WH<sub>2</sub>(CH<sub>3</sub>)<sub>4</sub> + SiH<sub>4</sub> → WH<sub>3</sub>(CH<sub>3</sub>)<sub>3</sub> + SiH<sub>3</sub>CH<sub>3</sub> (gas-phase ligand exchange) was studied in ωB97X-D3(BJ), where its W-C distance (reacting bond in the first reactant) equals 2.10 Å, its W-C Mayer bond order (reacting bond in the first reactant) equals 1.10, its Hirshfeld charge on the W in the first reactant equals 0.54 e, its Si-H distance (reacting bond in the second reactant) equals 1.48 Å, its Si-H Mayer bond order (reacting bond in the second reactant) equals 0.96 and its Hirshfeld charge on the Si in the second reactant equals 0.29 e.